DFT results

At the DFT (r2SCAN) level, Zr13Re2Te12 (space group Cm) (far pair) shows a shortest distance between the two Re atoms of 5.731 Å.